Calculated properties

compound & space group & theory & remark & result \\
\hline
monoclinic TaSb3O8 & Pc & r2SCAN & - & calculated least direct gap slope with log volume -0.53 eV; hydrostatic bulk modulus 91.1 GPa \\
monoclinic C3H3F3LiNO3S & P2_1/c & r2SCAN+rVV10 & - & calculated least direct gap slope with log volume -1.93 eV; hydrostatic bulk modulus 12.7 GPa \\
cubic Cs2AgYCl6 & Fm-3m & r2SCAN+rVV10 & - & calculated least direct gap slope with log volume 2.64 eV; hydrostatic bulk modulus 31.6 GPa \\
NdAl3(BO3)4 & R32 & r2SCAN & 4f levels left out & calculated least direct gap slope with log volume -2.44 eV; hydrostatic bulk modulus 191 GPa \\
orthorhombic Ge4Se3S & Pmn2_1 & r2SCAN & - & calculated least direct gap slope with log volume 5.04 eV; hydrostatic bulk modulus 27.4 GPa \\
triclinic C22H24Er2O16 & P-1 & r2SCAN+rVV10 & 4f levels left out & calculated least direct gap slope with log volume 0.06 eV; hydrostatic bulk modulus 29.9 GPa \\
orthorhombic HgP2 & Pna2_1 & r2SCAN & - & calculated least direct gap slope with log volume -3.84 eV; hydrostatic bulk modulus 62.4 GPa \\
Pb2OF2 & P42/nmc & r2SCAN & - & calculated least direct gap slope with log volume 0.05 eV; hydrostatic bulk modulus 33.3 GPa \\
rhombohedral CaBi2PtO6 & R3 & r2SCAN & - & calculated least direct gap slope with log volume -0.82 eV; hydrostatic bulk modulus 93.6 GPa \\
monoclinic Sr7Mn4O15 & P2_1/c & r2SCAN+U & - & calculated least direct gap slope with log volume -3.29 eV; log moment slope with log volume 0.34; hydrostatic bulk modulus 115 GPa \\
trigonal LaIrF6 & P-31c & r2SCAN & - & calculated least direct gap slope with log volume -0.33 eV; hydrostatic bulk modulus 17.4 GPa \\
TlScSe2 & R-3m & r2SCAN+rVV10 & - & calculated least direct gap slope with log volume 2.39 eV; hydrostatic bulk modulus 50.8 GPa \\
rhombohedral MgAs2Te4 & R-3m & r2SCAN+rVV10 & - & calculated least direct gap slope with log volume 4.30 eV; hydrostatic bulk modulus 32.1 GPa \\
Mg3MnS4 & P2/c & r2SCAN & - & calculated least direct gap slope with log volume 2.79 eV; log moment slope with log volume 0.10; hydrostatic bulk modulus 80.8 GPa \\
monoclinic Ba2CaGa2P4 & C2/m & r2SCAN+rVV10 & - & calculated least direct gap slope with log volume 1.41 eV; hydrostatic bulk modulus 50.9 GPa \\
monoclinic La2ZnO4 & C2/m & r2SCAN & - & calculated least direct gap slope with log volume -2.79 eV; hydrostatic bulk modulus 101 GPa \\